gaseous Co(O2CH)⁻, quartet, rearranged, anion of: (formato)cobalt | r2SCAN-D4//ωB97X-D3(BJ) (remark: the doublet is spin-contaminated, so the true gap may differ much) | Eel(doublet) − Eel(quartet): 0.56 eV